{"compound": "ST12 germanium", "method": "DFT-LDA", "elastic Debye temperature [K]": 357.3, "measured": "Ge (diamond, Fd-3m): Debye temperature 378 K (0 K)"}
{"compound": "ZnSiN2", "space_group": "R3m", "method": "GGA-PBEsol", "elastic Debye temperature [K]": 666.7}
{"compound": "TiO2", "space_group": "P42/mnm", "system": "on the lattice of SnO2", "method": "GGA-PBEsol", "elastic Debye temperature [K]": 642.2, "measured": "unstrained TiO2 (rutile, P42/mnm): Debye temperature 752 K (350 to 700 K, calorimetric, average from high-temperature heat capacity, heat capacity Debye fit)"}
{"compound": "tungsten mononitride", "space_group": "P6₃mc", "method": "rev-vdW-DF2", "elastic Debye temperature [K]": 342.3}
{"compound": "GaCuMg₄O₆", "space_group": "P2/m", "method": "GGA-PBEsol", "elastic Debye temperature [K]": 657.5}
{"compound": "In₇BAs₈", "space_group": "Pmm2", "method": "PET-OMAD-S (machine-learned potential)", "elastic Debye temperature [K]": 237.2}
{"compound": "AlGa₃P₃Sb", "space_group": "Amm2", "method": "GGA-PBE", "elastic Debye temperature [K]": 370.9}
{"compound": "SnCo", "space_group": "Pm3̄m", "method": "r²SCAN", "elastic Debye temperature [K]": 173.7}
{"compound": "ZnCa₃O₄", "space_group": "R3̄m", "method": "rigid-ion Morse (force field)", "elastic Debye temperature [K]": 516.0}
{"compound": "PtSi", "space_group": "Pmmn", "system": "on the lattice of NiSi", "method": "GGA-PBEsol", "elastic Debye temperature [K]": 448.6}
{"compound": "Si3P4", "space_group": "P31c", "method": "GGA-PBEsol", "elastic Debye temperature [K]": 453.6}
{"compound": "HfAl₂BaO₆", "space_group": "P4/mmm", "method": "GGA-PBE", "elastic Debye temperature [K]": 604.9}